First-principles data

1. LuTiTaO6 (space group P-31c), on the lattice of LaTiTaO6: HSE mean nearest-neighbor separation 2.035 Å, average nearest-neighbor distance at the 6-coordinate Lu site 2.389 Å
2. Nb5Ir (space group Cmmm): LDA (VWN) DOS near EF (about ±0.2 eV) 0.608 states/eV per atom